DFT results

Task: estimate the r2SCAN meta-GGA result for Te-doped AlN (P63mc, 2.78% of N sites substituted, 1.3×10²¹ cm⁻³) (neutral dopant superlattice, lattice fixed at the undoped r2SCAN value, Cs site, without SOC) (remark: not checked against measurements; the valence band edge is ill-defined).
Answer: calculated center of gravity of the minority-spin in-gap impurity band relative to the valence-band maximum 0.56 eV, calculated lower edge of the minority-spin impurity band in the gap relative to the VBM 0.17 eV, calculated E_top − E_VBM of the minority-spin in-gap impurity band 1.02 eV, occupation of the minority-spin impurity band in the band gap 100 %, Te character of the minority-spin in-gap impurity band 40 % and combined contribution of the sites adjacent to the Te dopant to the spin-minority defect band in the gap 7 %

Q: What does LAK on r²SCAN+rVV10 geometries give for 2H-MoTe₂:Ti (P63/mmc, [Ti] = 5.4×10²⁰ cm⁻³, 4.17% of Mo sites) (bulk layered material, dopants in the neutral charge state, periodically repeated, pristine-host r2SCAN+rVV10 cell, C2v (mm2) point symmetry at the dopant site, without SOC) (remark: not checked against measurements; another form is close in energy, and other methods may prefer it)?
A: The calculated center of gravity of the minority-spin in-gap impurity band relative to the valence-band maximum is 0.21 eV, the calculated lower edge of the minority-spin impurity band in the gap relative to the VBM is 0.18 eV, the calculated E_top − E_VBM of the minority-spin in-gap impurity band is 0.28 eV, the occupation of the minority-spin impurity band in the band gap is 0.0 %, the Ti character of the minority-spin in-gap impurity band is 12 % and the combined contribution of the sites adjacent to the Ti dopant to the spin-minority defect band in the gap is 8 %.

Task: estimate the r²SCAN on r²SCAN+rVV10 geometries result for 2H-MoS2 (P63/mmc) with Sn on 4.17% of the Mo sites (7.7×10²⁰ cm⁻³) (bulk layered crystal, periodic array of neutral dopants, at the undoped r2SCAN+rVV10 lattice, site symmetry mm2, no spin-orbit coupling) (remark: not checked against measurements; another form is close in energy, and other methods may prefer it; its carriers are neither clearly free nor bound; the valence band edge is ill-defined).
Answer: calculated center of gravity of the minority-spin in-gap impurity band relative to the valence-band maximum 0.19 eV, calculated lower edge of the minority-spin impurity band in the gap relative to the VBM 0.09 eV, calculated E_top − E_VBM of the minority-spin in-gap impurity band 0.25 eV, occupation of the minority-spin impurity band in the band gap 0.0 %, Sn character of the minority-spin in-gap impurity band 4 % and combined contribution of the sites adjacent to the Sn dopant to the spin-minority defect band in the gap 5 %